DFT results

According to r2SCAN, LiCuNi<sub>2</sub>O<sub>4</sub> (P-1) has a D<sub>calc</sub> of 5.85 g/cm^3, an E<sub>coh</sub> of 4.50 eV atom⁻¹ and a DOS at the Fermi level of 0.184 per eV per atom. At the r2SCAN level, Au<sub>2</sub>In<sub>2</sub>Sn (P6<sub>3</sub>/mmc) shows a ΔE<sub>f</sub> of -0.23 eV atom⁻¹.